We ran r2SCAN+D4 on the (100) surface plane of AgIn₂SbTe₂ (space group Cmc2₁, #36) (13.7-Å-thick slab) and found that its theoretical minimum direct band gap is 0.571 eV.
When a freestanding sheet of W₂SeTe₃ (space group Cm, #8) (4-layer slab) is calculated with HSE, the theoretical minimum direct band gap is 0.794 eV.
We ran mTASK on the (11-20) surface plane of ZnAlPS (space group R3m, #160) (5.7-Å-thick slab) and found that its theoretical minimum direct band gap is 2.224 eV.
We ran HSE on CsHgBrI₂ (space group P2₁/m, #11) and found that its theoretical minimum direct band gap is 3.268 eV.
We ran HSE on the (001) surface plane of Al₂GeO₅ (space group Cmcm, #63) (4.7-Å-thick slab) and found that its theoretical minimum direct band gap is 4.293 eV.
When the (11-20) surface plane of KLi₂AsBr₆ (space group R-3, #148) (6.7-Å-thick slab) is calculated with HSEsol, the theoretical minimum direct band gap is 3.782 eV.
When the (100) surface plane of Ga₃Al₂As₅ (space group I-4m2, #119) (8.0-Å-thick slab) is calculated with HSE03, the theoretical minimum direct band gap is 1.993 eV. As measured, Al0.40Ga0.60As (alloy, F-43m) has a band gap of 1.92 eV (film, 296 K, band-edge photoluminescence peak energy, composition by AES).
When the (010) surface of Ge6TeSe5 (space group Cm) (17.8 Å film) is calculated with PBE0@PBE, the theoretical minimum direct band gap is 1.581 eV.
We ran HSE on a freestanding sheet of CoTeI (space group P2₁/m, #11) (1 layer thick) and found that its theoretical minimum direct band gap is 1.808 eV.
When CdZn2S2Te (space group P3m1) is calculated with HSE, the theoretical minimum direct band gap is 1.167 eV and the direction-averaged hole mass mh (harmonic mean) is 0.302 m_e.
When the (100) surface plane of Ga₅As₄Sb (space group I-4m2, #119) (8.1-Å-thick slab) is calculated with HISS, the theoretical minimum direct band gap is 1.668 eV.
We ran DFT-LDA on CsGaSe₂ (space group C2/c, #15) and found that its theoretical minimum direct band gap is 2.214 eV.